Computed values

Calculations on a neutral Zn interstitial in Mg3Y3Ir2Zn (space group P31m) (27-atom cell, from the pure elements) with r2SCAN meta-GGA yield a defect formation energy of 1.71 eV.